When Sr3Cu2AuAs3 in Cmcm is calculated with r2SCAN+rVV10, the magnetization M is 0.00 μ_B/atom.

When rhombohedral Li3CaMnN3 in R-3 is calculated with PBE, the magnetization M is 0.00 μ_B/atom.

We ran r2SCAN on Ni5O6 in P4/mmm and found that its magnetization M is 0.00 μ_B/atom.

We ran r2SCAN+rVV10 on rhombohedral Cu3Mo2Cl9 in R32 and found that its magnetization M is 0.00 μ_B/atom.

We ran HSE06 on tetragonal NaBa4CuO4(CO3)2 in I-42m and found that its magnetization M is 0.00 μ_B/atom.

We ran r2SCAN+rVV10 on elpasolite Cs2NaLuBr6 and found that its magnetization M is 0.00 μ_B/atom.

When orthorhombic Cu2ZnMn2Se4 in Fmm2 is calculated with r2SCAN, the magnetization M is 0.00 μ_B/atom.

When tetragonal Cs2CrBr4 in I4/mmm is calculated with r2SCAN+U (remark: the magnetic order is undecided), the magnetization M is 0.57 μ_B/atom.

When rhombohedral AuCrSe2 in R3m is calculated with r2SCAN+rVV10, the magnetization M is 0.00 μ_B/atom.

When tetragonal CeNi2Sb2 in P4/nmm is calculated with r2SCAN (remark: the magnetic order is undecided), the magnetization M is 0.00 μ_B/atom.

We ran r2SCAN+rVV10 on rhombohedral Fe5TiNbO12 in R3 and found that its magnetization M is 0.26 μ_B/atom.

When tetragonal CsAuClF2 in I4/mmm is calculated with r2SCAN+rVV10, the magnetization M is 0.00 μ_B/atom.

When cubic RbCu4Br5 in F-43m is calculated with HSEsol, the magnetization M is 0.00 μ_B/atom.

We ran r2SCAN+rVV10 on Cs2TlNbTe4 in Fddd and found that its magnetization M is 0.00 μ_B/atom.

When K2AgAuS2 in Pmma is calculated with r2SCAN, the magnetization M is 0.00 μ_B/atom.

We ran r2SCAN on cubic antiperovskite Ni3CuN and found that its magnetization M is 0.20 μ_B/atom.

When orthorhombic Cu2CdSe6 in Pnnm is calculated with r2SCAN, the magnetization M is 0.00 μ_B/atom.

We ran r2SCAN+D3 on monoclinic Al2SbAsTe6 in Pm and found that its magnetization M is 0.00 μ_B/atom.

We ran r2SCAN on Fe2Os in P-3m1 and found that its magnetization M is 0.00 μ_B/atom.

When tetragonal Al2BiAs in I-42d is calculated with r2SCAN+rVV10, the magnetization M is 0.00 μ_B/atom.

We ran r2SCAN+D4 on triclinic (SBrF2)(BF4) in P-1 and found that its magnetization M is 0.00 μ_B/atom.

When orthorhombic Cs2PdTe2 in Immm is calculated with r2SCAN, the magnetization M is 0.00 μ_B/atom.

We ran r2SCAN+U on Sr2Co2O5 in Amm2 and found that its magnetization M is 0.11 μ_B/atom.

We ran r2SCAN on cubic Ta3Ir in Pm-3n and found that its magnetization M is 0.00 μ_B/atom.